| Crystal | Case | Method | Remark | Result |
|---|---|---|---|---|
| bare monoclinic HfO2(-111) | one impact of a neutral 25 eV H atom, incident along the normal, aimed at a point 0.1 Å from the highest Hf atom, on a line that passes 1.69 Å from O at the top and 0.10 Å from Hf 0.9 Å below the top, slab at 0 K | r²SCAN molecular dynamics | one trajectory, not a mean | kinetic energy of the atoms that stay (at the run's end, after 71 fs) 0.14 eV; gain in potential energy (at the run's end, after 71 fs) 0.42 eV; energy carried off by the damping that stands for the surrounding solid (at the run's end, after 71 fs) 0.00 eV |
| bare Mo(110) | one impact of a neutral 25 eV Ar atom, incident along the normal, aimed at a point 0.1 Å from the middle of the widest gap between the top atoms, on a line that passes 1.56 Å from Mo at the top and 1.72 Å from Mo at the top, slab at 0 K | r²SCAN molecular dynamics | one trajectory, not a mean | kinetic energy of the atoms that stay (at the run's end, after 502 fs) 5.84 eV; gain in potential energy (at the run's end, after 502 fs) 7.71 eV; energy carried off by the damping that stands for the surrounding solid (at the run's end, after 502 fs) 9.11 eV |